| Crystal | Space group | System | Method | Remark | Substitution energy [eV] |
|---|---|---|---|---|---|
| elemental ruthenium | Fm-3m, cubic | substitutional zinc impurity, sublattice concentration 1/27 | PET-OMat-S (machine-learned potential) | - | 0.1 |
| Si4GeC3 | Cmm2 | Bi substituting for Ge, under -3% of biaxial strain in the (110) plane (on the ordered crystal's own axes), 1 in 4 | PBE | doubtful | 3.2 |
| Mg2SSe | I-4m2, tetragonal | phosphorus substitutional on sulfur, sublattice concentration 1/8 | PBE | - | 3.3 |
| AlIn2Sb3 | I-4m2, tetragonal | lead substitutional on aluminum, sublattice concentration 1/5 | r²SCAN | - | 1.0 |